DFT results

orthorhombic GaAlN2 (Pmc21) (-1% uniaxial deformation along [010]) was studied in PBEsol, where its hole eff. mass (directional harmonic avg.) equals 0.604 m_e, its strain energy per atom equals 1.024 meV per atom and its uniaxial stress (+ tensile, − compressive) equals -2.968 GPa.
Within PBEsol, monoclinic HgZnS2 (Cm) (+1.5% uniaxial deformation along [010]) is found to have a hole eff. mass (directional harmonic avg.) of 0.218 m_e, a strain energy per atom of 0.942 meV per atom and a uniaxial stress (+ tensile, − compressive) of 0.901 GPa.
Within LDA (VWN), CdMnSe2 (Pm) (remark: doubtful) is found to have a hole eff. mass (directional harmonic avg.) of 0.662 m_e.
cubic stannic sulfide (Fd-3m) (+1.6% uniaxial deformation along [111]) was studied in PBE, where its hole eff. mass (directional harmonic avg.) equals 0.822 m_e.
Within PBEsol, monoclinic ScIn2YN4 (C2/m) (remark: doubtful) is found to have a hole eff. mass (directional harmonic avg.) of 0.605 m_e.
Al3PAsSb (Imm2) was studied in PBE, where its hole eff. mass (directional harmonic avg.) equals 0.234 m_e.
monoclinic Ge3SiO8 (C2/m) (+2.25% uniaxial deformation along [100]) was studied in LDA, where its hole eff. mass (directional harmonic avg.) equals 1.390 m_e.
Within rSCAN, SnGeSi2O8 (Pmmm) (+2.4% uniaxial strain along [010], other dimensions held) is found to have a hole eff. mass (directional harmonic avg.) of 1.467 m_e, a strain energy per atom of 8.258 meV per atom and a uniaxial stress (+ tensile, − compressive) of 11.98 GPa.